r²SCAN run on Br6 Mn1 Rb1 V1(11-20) (space group P312, no. 149), 13.3 Å film finished: valence band maximum below the vacuum level = 6.31 eV
r2SCAN+rVV10 run on MoN (space group P63/mmc), Cl substituting for N, 25% Cl finished: N(E) within ~0.4 eV of EF = 0.485 states/eV per atom
TM run on Al1 Ga2 In1 O6(11-20) (space group R-3, no. 148), 10.3 Å film (remark: doubtful: it includes the strain energy of another functional's geometry) finished: specific surface energy = 1.48 J/m2
GGA-PBEsol run on Ga1 Pd2 Y1 (space group Pnma, no. 62) finished: cell volume per atom = 17.7 A^3/atom
DFT-LDA run on Ge5 Te6 (space group C2/m, no. 12), V_Ge^0 center (site 1 of 3), 33-atom cell, Ge-rich (remark: doubtful: it includes the strain energy of another functional's geometry) finished: formation energy E_f = 1.34 eV
HSE03 run on Hf3 In2 Pd1 Pt2 Zn1(010) (space group Amm2, no. 38), 19.3 Å film finished: electron work function = 4.31 eV
GGA-PBEsol run on Mo6 Nb1 Ta1 Ti1 (space group Fmm2, no. 42) (remark: without LO-TO splitting) finished: highest phonon wavenumber at q = 0 (without LO–TO splitting) = 283 cm⁻¹
DFT-LDA run on InGaSe3 (space group P21/m) finished: harmonic mean of the directional hole effective masses = 0.573 mₑ
r²SCAN run on Mg2Zr2Ti (space group I4/mmm), (110) surface, 6.4 Å film finished: mean distance to the closest neighbouring atom = 2.964 Å, film thickness measured between the outermost atomic centers = 4.357 Å, minimum distance between any two atoms = 2.826 Å
r2SCAN+rVV10 run on Mo1 S4 Te4 W3 (space group Cm, no. 8), nanosheet, 1 layer finished: formation energy from the elements = -0.49 eV atom⁻¹
optB88-vdW run on Ag1 Cl6 Na2 Sb1 (space group R3, no. 146), V_Sb^0 center, 40-atom cell, from the pure elements (remark: doubtful: it includes the strain energy of another functional's geometry) finished: formation energy E_f = 3.74 eV
GGA-PBEsol run on As1 Ni5(110) (space group C2/m, no. 12), 12.2 Å film finished: specific surface energy = 1.84 J/m2